Calculated properties

Pt2Mg2Ba (space group I4/mmm, no. 139) by r2SCAN => shear modulus 29.4 GPa, Young's modulus 77.3 GPa, Poisson ratio 0.32, density 8.41 g/cm³, hydrostatic bulk modulus 69.4 GPa, universal anisotropy index 0.11
Al5Rh4Nb (space group P4/mmm, no. 123) by r2SCAN => shear modulus 107 GPa, Young's modulus 273 GPa, Poisson ratio 0.27, density 7.64 g/cm³, hydrostatic bulk modulus 197 GPa, universal anisotropy index 0.15